First-principles data

1. MgNiIr5CdB2 (Cmmm), (130) face, treated as non-magnetic: r2SCAN+U specific surface energy 2.00 J m⁻²
2. Sr3MgCdSb2Te2 (P2/m), (10-2) surface: r2SCAN+rVV10 specific surface energy 0.58 J m⁻²
3. InGa2N3 (Cmc21), (310) face: DFT (r2SCAN) specific surface energy 1.69 J m⁻²
4. ordered BeTe0.5Se0.5 (Pna21), (010) face: r2SCAN+rVV10 specific surface energy 0.57 J m⁻²
5. Nb2MoAu2 (I4/mmm), (001) surface: r2SCAN+rVV10 specific surface energy 2.02 J m⁻²
6. tetragonal Cu3AsS4, (110) face: r2SCAN+rVV10 specific surface energy 0.54 J m⁻²
7. ordered K0.5Na0.5AgZnSiO4 (P1), (10-1) face: DFT (r2SCAN) (remark: may be polar) specific surface energy 0.78 J m⁻²
8. PtCuBe2 (Fm-3m), (110) face: DFT (r2SCAN) specific surface energy 1.68 J m⁻²